Simulation summary

At the r2SCAN+D3(BJ)-ATM level, SrTcO₃ (#12) shows a calculated min. direct gap of 0.612 eV.